Computed values

We ran r2SCAN+rVV10 on monolayer MoSSe (Se side down) in contact with Cu(100) and found that its unrelaxed interfacial cleavage energy is 0.967 J/m², its vertical distance between the monolayer and the surface is 2.417 Å, its contact work function is 4.671 eV and its change in E_vac after adding the 2D layer is 0.469 eV.